When Pd diffusion in bulk hcp Ru is calculated with DFT-PBEsol (remark: the same calculation in r2SCAN missed its lab check), the migration energy of the substitutional palladium–ruthenium vacancy complex is 2.46 eV.